amorphous oxide with a metal composition of In:Ga:Zn = 2:1:1, O atom (bonded to 3 In and 1 Zn; 3.20 Å from the defect) at an O vacancy (charge +2; the missing O was bonded to 1 In, 2 Ga and 1 Zn; nearest metals Ga at 2.1 Å, Ga at 2.3 Å, In at 2.7 Å, Ga at 3.0 Å and Zn at 3.0 Å) by LAK on r2SCAN geometries (remark: such values missed their lab check; a learned potential made the glass; includes a lasting rearrangement of the glass) => ¹⁷O quadrupole coupling C_Q (eQV_zz/h) 4.40 MHz
amorphous indium zinc oxide with an atomic In:Zn ratio of 1:5, O atom (bonded to 1 In and 3 Zn; 3.07 Å from the defect) at an O vacancy holding two H (charge +2; as one H on metal and a hydroxyl; the missing O was bonded to 2 In and 2 Zn; nearest metals Zn at 1.9 Å, Zn at 1.9 Å, In at 2.6 Å, In at 2.9 Å and Zn at 3.3 Å) by DFT-r2SCAN (remark: such values missed their lab check; a learned potential made the glass) => ¹⁷O quadrupole coupling C_Q (eQV_zz/h) 2.16 MHz, EFG asymmetry parameter η 0.39
amorphous InGaZnO4 (cooled at 270 K/ps), O atom (bonded to 2 In and 1 Ga; 3.38 Å from the defect) at an O vacancy with one H 4.6 Å away (charge +1; as H on metal; the missing O was bonded to 1 In and 3 Zn; the metals nearest to the vacant site are Zn at 1.9 Å, Zn at 2.3 Å, In at 2.6 Å, Zn at 2.9 Å and Ga at 3.2 Å) by LAK on r2SCAN geometries (remark: such values missed their lab check; a learned potential made the glass; includes a lasting rearrangement of the glass) => ¹⁷O quadrupole coupling C_Q (eQV_zz/h) 1.99 MHz
amorphous In-Ga-Zn oxide (In:Ga:Zn = 1:4:1), O atom (bonded to 3 Ga; 3.73 Å from the defect) at an O vacancy holding one H (charge -1; as H on metal; the missing O was bonded to 1 In, 1 Ga and 1 Zn; nearest metals Zn at 2.2 Å, Ga at 2.2 Å, In at 2.5 Å, Ga at 2.8 Å and Zn at 3.1 Å) by LAK on r2SCAN geometries (remark: such values missed their lab check; a learned potential made the glass; it may ionize in a larger cell; metals trap two of the electrons, and in HSE06 such forms are almost never as stable as charge +1) => ¹⁷O quadrupole coupling C_Q (eQV_zz/h) 4.05 MHz
amorphous indium zinc oxide with an atomic In:Zn ratio of 2:1, O atom (bonded to 3 In at 2.03 to 2.13 Å), defect-free quenched configuration #6 by r2SCAN with semicore states (remark: such values missed their lab check; a learned potential made the glass) => ¹⁷O quadrupole coupling C_Q (eQV_zz/h) 4.86 MHz
amorphous oxide with a metal composition of In:Ga:Zn = 5:1:6, O atom (bonded to 3 In and 1 Ga at 1.87 to 2.39 Å), defect-free quenched configuration #7 by LAK on r2SCAN geometries (remark: such values missed their lab check; a learned potential made the glass) => ¹⁷O quadrupole coupling C_Q (eQV_zz/h) 2.55 MHz
amorphous gallium zinc oxide with an atomic Ga:Zn ratio of 5:1, O atom (bonded to 2 Ga and 1 Zn; 3.01 Å from the defect) at an O vacancy with one H 2.4 Å away (charge -1; as H on metal; the missing O was bonded to 3 Ga; the metals nearest to the vacant site are Ga at 1.5 Å, Ga at 1.7 Å, Ga at 2.1 Å, Ga at 3.1 Å and Zn at 3.4 Å) by HSE06 on r2SCAN geometries (remark: such values missed their lab check; a learned potential made the glass; metals trap two of the electrons; the sign means little, as η is near 1) => ¹⁷O quadrupole coupling C_Q (eQV_zz/h) 5.26 MHz
amorphous In-Ga oxide (In:Ga = 1:1), O atom (bonded to 1 In and 2 Ga; 3.27 Å from the defect) at an O vacancy holding one H (charge +1; as H on metal; the missing O was bonded to 3 Ga; nearest metals Ga at 1.7 Å, Ga at 2.0 Å, Ga at 2.3 Å, Ga at 3.3 Å and In at 3.5 Å) by LAK on r2SCAN geometries (remark: such values missed their lab check; a learned potential made the glass) => ¹⁷O quadrupole coupling C_Q (eQV_zz/h) 5.24 MHz
amorphous oxide with a metal composition of In:Ga:Zn = 3:2:1, O atom (bonded to 2 In and 2 Zn; 2.94 Å from the defect) at interstitial H (charge -1; as H on metal; nearest metals Ga at 1.6 Å, In at 2.3 Å, Zn at 2.7 Å, In at 2.8 Å and In at 3.3 Å) by LAK on r2SCAN geometries (remark: such values missed their lab check; a learned potential made the glass; usually not the lowest form at this charge; the sign means little, as η is near 1) => ¹⁷O quadrupole coupling C_Q (eQV_zz/h) -2.71 MHz
amorphous indium gallium oxide with an atomic In:Ga ratio of 1:2, O atom (bonded to 1 In and 3 Ga at 1.86 to 2.27 Å), defect-free quenched configuration #4 by LAK on r2SCAN geometries (remark: such values missed their lab check; a learned potential made the glass) => ¹⁷O quadrupole coupling C_Q (eQV_zz/h) 3.00 MHz
amorphous Ga2O3, O atom (bonded to 3 Ga; 2.55 Å from the defect) (the higher in coupling of 2 such) at an O vacancy holding one H (charge +1; as H on metal; the missing O was bonded to 3 Ga; nearest metals Ga at 1.9 Å, Ga at 2.1 Å, Ga at 2.1 Å, Ga at 3.0 Å and Ga at 3.2 Å) by LAK on r2SCAN geometries (remark: such values missed their lab check; a learned potential made the glass; the sign means little, as η is near 1) => ¹⁷O quadrupole coupling C_Q (eQV_zz/h) 4.74 MHz
amorphous indium zinc oxide with an atomic In:Zn ratio of 1:1, O atom (bonded to 1 In and 3 Zn; 3.87 Å from the defect) at interstitial H (charge +1; as a hydroxyl; nearest metals Zn at 2.3 Å, Zn at 2.3 Å, Zn at 2.6 Å, Zn at 2.9 Å and In at 3.0 Å) by LAK on r2SCAN geometries (remark: such values missed their lab check; a learned potential made the glass) => ¹⁷O quadrupole coupling C_Q (eQV_zz/h) -2.50 MHz
amorphous oxide with a metal composition of In:Ga:Zn = 3:1:1, O atom (bonded to 2 In and 1 Ga at 1.87 to 2.16 Å) (the lower in coupling of 2 such), defect-free quenched configuration #6 by r2SCAN with semicore states (remark: such values missed their lab check; a learned potential made the glass) => ¹⁷O quadrupole coupling C_Q (eQV_zz/h) 2.63 MHz
amorphous oxide with a metal composition of In:Ga:Zn = 1:2:1, O atom (bonded to 1 In and 2 Ga at 1.82 to 2.20 Å), defect-free quenched configuration #6 by r2SCAN with semicore states (remark: such values missed their lab check; a learned potential made the glass) => ¹⁷O quadrupole coupling C_Q (eQV_zz/h) 4.09 MHz
amorphous In-Ga-Zn oxide (In:Ga:Zn = 5:1:3), O atom (bonded to 1 In and 3 Zn; 3.05 Å from the defect) at an O vacancy holding one H (charge -1; as H on metal; the missing O was bonded to 2 In, 1 Ga and 1 Zn; nearest metals Ga at 1.8 Å, In at 2.1 Å, In at 2.2 Å, Zn at 2.2 Å and In at 3.5 Å) by DFT-r2SCAN (remark: such values missed their lab check; a learned potential made the glass; it may ionize in a larger cell; metals trap two of the electrons, and in HSE06 such forms are almost never as stable as charge +1; the sign means little, as η is near 1) => ¹⁷O quadrupole coupling C_Q (eQV_zz/h) -2.23 MHz, EFG asymmetry parameter η 0.97
amorphous In-Ga oxide (In:Ga = 3:1), O atom (bonded to 2 In and 1 Ga; 2.62 Å from the defect) at interstitial H (charge +1; as a hydroxyl; nearest metals Ga at 2.5 Å, In at 2.5 Å, Ga at 2.7 Å, In at 2.7 Å and Ga at 3.0 Å) by HSE06 on r2SCAN geometries (remark: such values missed their lab check; a learned potential made the glass; includes a lasting rearrangement of the glass) => ¹⁷O quadrupole coupling C_Q (eQV_zz/h) 4.35 MHz